EAM (force field) predicts that TaW(010) (P2/m, monoclinic) (11.3 Å slab) has a surface energy of 2.26 J/m2.